First-principles data

With r2SCAN meta-GGA, we obtain for a (110)-oriented Y<sub>2</sub>SbTe surface (space group P4/mmm, No. 123) (18.3 Å film) a mean distance to the nearest neighbour of 3.041 Å, a distance between the film's outermost nuclei of 15.85 Å and a shortest distance between two atoms of 2.946 Å.
With r2SCAN meta-GGA, we obtain for the (100) surface of Ta4AlSi (space group I422) (9.3 Å film) a mean distance to the nearest neighbour of 2.588 Å, a distance between the film's outermost nuclei of 7.413 Å and a shortest distance between two atoms of 2.534 Å.
With GGA-PBEsol, we obtain for a (101) film of Mn2Co4Ga2C (about 8 Å thick (on the ordered crystal's own axes), with Fe for the outermost Co) a mean distance to the nearest neighbour of 2.031 Å, a height between the outermost atoms of 6.723 Å and a distance from a replaced site to the nearest atom of the rest of the film of 1.878 Å.
Calculations on the (110) surface of scandium tungsten carbide Sc<sub>2</sub>W<sub>2</sub>C<sub>3</sub> (space group C2/m, No. 12) (9.1 Å film) with r2SCAN meta-GGA yield a mean distance to the nearest neighbour of 2.092 Å, a distance between the film's outermost nuclei of 8.162 Å and a shortest distance between two atoms of 1.999 Å.
With r2SCAN meta-GGA, we obtain for the (100) surface of magnesium silver gallium sulfide Mg<sub>2</sub>AgGaS<sub>4</sub> (space group I-42m, No. 121) (14.2 Å film) a mean distance to the nearest neighbour of 2.321 Å, a distance between the film's outermost nuclei of 14.53 Å and a shortest distance between two atoms of 2.189 Å.
With r2SCAN meta-GGA, we obtain for the (100) surface of barium gold germanide BaAu<sub>3</sub>Ge (space group I4mm, No. 107) (9.5 Å film) a mean distance to the nearest neighbour of 2.700 Å, a distance between the film's outermost nuclei of 7.590 Å and a shortest distance between two atoms of 2.508 Å.
Calculations on the (10-10) surface of YScN2 (space group R-3m) (4.8 Å film) with r2SCAN meta-GGA yield a mean distance to the nearest neighbour of 2.076 Å, a distance between the film's outermost nuclei of 4.050 Å and a shortest distance between two atoms of 2.000 Å.
Calculations on the (101) surface of CaAg4Zn2 (space group I4/mmm) (12.5 Å film) with r2SCAN meta-GGA yield a mean distance to the nearest neighbour of 2.735 Å, a distance between the film's outermost nuclei of 10.90 Å and a shortest distance between two atoms of 2.621 Å.
Calculations on the (110) surface of CaMgYZn (space group F-43m) (10.4 Å film) with r2SCAN meta-GGA yield a mean distance to the nearest neighbour of 3.066 Å, a distance between the film's outermost nuclei of 8.319 Å and a shortest distance between two atoms of 2.960 Å.
Calculations on the (10-11) surface of Ni-Au-Sn compound Ni<sub>2</sub>AuSn<sub>4</sub> (space group R-3m, No. 166) (7.2 Å film) with r2SCAN meta-GGA yield a mean distance to the nearest neighbour of 2.591 Å, a distance between the film's outermost nuclei of 5.744 Å and a shortest distance between two atoms of 2.530 Å.
Calculations on the (100) surface of RbSr2BiO5 (space group Immm) (8.5 Å film) with HSE06 hybrid DFT yield a mean distance to the nearest neighbour of 2.251 Å, a distance between the film's outermost nuclei of 6.661 Å and a shortest distance between two atoms of 2.056 Å.
With r2SCAN meta-GGA, we obtain for a (010)-oriented In<sub>2</sub>Ga<sub>3</sub>AsSb<sub>4</sub> surface (space group Imm2, No. 44) (8.8 Å film) a mean distance to the nearest neighbour of 2.645 Å, a distance between the film's outermost nuclei of 7.366 Å and a shortest distance between two atoms of 2.538 Å.
Calculations on the (010) surface of rhodium zinc boride Rh<sub>6</sub>Zn<sub>5</sub>B (space group Immm, No. 71) (8.9 Å film) with r2SCAN meta-GGA yield a mean distance to the nearest neighbour of 2.382 Å, a distance between the film's outermost nuclei of 8.587 Å and a shortest distance between two atoms of 2.090 Å.
Calculations on a (100)-oriented Cd<sub>3</sub>Hg<sub>2</sub>S<sub>4</sub>Se surface (space group I-4m2, No. 119) (8.3 Å film) with HSE06 hybrid DFT yield a mean distance to the nearest neighbour of 2.499 Å, a distance between the film's outermost nuclei of 6.790 Å and a shortest distance between two atoms of 2.458 Å.
With GGA-PBEsol, we obtain for the (100) surface of LaSb2 (space group P4/nmm) (4.5 Å film) a mean distance to the nearest neighbour of 3.068 Å, a distance between the film's outermost nuclei of 2.539 Å and a shortest distance between two atoms of 2.988 Å.
With HSE06 hybrid DFT, we obtain for a (10-11)-oriented A-type La<sub>2</sub>O<sub>3</sub> surface (11.8 Å film) a mean distance to the nearest neighbour of 2.282 Å, a distance between the film's outermost nuclei of 11.24 Å and a shortest distance between two atoms of 2.185 Å.
With HSE06 hybrid DFT, we obtain for a (110)-oriented Cs<sub>2</sub>SeCl<sub>6</sub> surface (space group Fm-3m, No. 225) (3.6 Å film) a mean distance to the nearest neighbour of 2.647 Å, a distance between the film's outermost nuclei of 3.398 Å and a shortest distance between two atoms of 2.409 Å.
With HSE06 hybrid DFT, we obtain for a (100)-oriented ZnAlNO surface (space group Pca2<sub>1</sub>, No. 29) (11.0 Å film) a mean distance to the nearest neighbour of 1.828 Å, a distance between the film's outermost nuclei of 9.317 Å and a shortest distance between two atoms of 1.747 Å.
With r2SCAN meta-GGA, we obtain for the (10-11) surface of Ta-Fe compound Ta<sub>6</sub>Fe<sub>7</sub> (space group R-3m, No. 166) (12.3 Å film) a mean distance to the nearest neighbour of 2.563 Å, a distance between the film's outermost nuclei of 11.91 Å and a shortest distance between two atoms of 2.372 Å.
With r2SCAN meta-GGA, we obtain for the (11-20) surface of yttrium nitride Y<sub>4</sub>N<sub>3</sub> (space group R-3m, No. 166) (6.9 Å film) a mean distance to the nearest neighbour of 2.227 Å, a distance between the film's outermost nuclei of 5.480 Å and a shortest distance between two atoms of 2.152 Å.
Calculations on the (100) surface of strontium indium aluminum telluride SrInAlTe<sub>4</sub> (space group P4/nbm, No. 125) (4.1 Å film) with HSE06 hybrid DFT yield a mean distance to the nearest neighbour of 2.775 Å, a distance between the film's outermost nuclei of 2.770 Å and a shortest distance between two atoms of 2.642 Å.
Calculations on a (100) slab of Fe-Ir-Rh compound FeIr<sub>2</sub>Rh (about 8 Å thick ({110} on the underlying tetragonal axes), with Co for the outermost Fe) with GGA-PBEsol yield a mean distance to the nearest neighbour of 2.561 Å, a height between the outermost atoms of 5.509 Å and a distance from a replaced site to the nearest atom of the rest of the film of 2.550 Å.
With r2SCAN meta-GGA, we obtain for a (010)-oriented InGa<sub>3</sub>N<sub>3</sub>As surface (space group Cm, No. 8) (8.7 Å film) a mean distance to the nearest neighbour of 2.011 Å, a distance between the film's outermost nuclei of 8.483 Å and a shortest distance between two atoms of 1.863 Å.
Calculations on the (110) surface of Rh-Co compound RhCo (space group P4/mmm, No. 123) (9.2 Å film) with r2SCAN meta-GGA yield a mean distance to the nearest neighbour of 2.552 Å, a distance between the film's outermost nuclei of 7.572 Å and a shortest distance between two atoms of 2.515 Å.